Calculated properties

At the HSE06 level, the La-vacancy pair (La_Zr–Vac_O) in monoclinic O₂Zr (charge -2, spin 1/2, on the O site with 3 Zr at a mean 2.09 Å, about C1 symmetry, nucleus: Zr with 7 O at 2.06 to 2.26 Å, 3.55 Å from the atom with the most spin) (remark: hardly checked against measurements for such a metal; much of the isotropic part may be the PAW potential's error; the isotropic part is numerically unsure by about 3 MHz; the orbital term is left out, and may be large; the isotropic part lacks core polarization) shows a ⁹¹Zr isotropic hyperfine coupling constant of -7.19 MHz.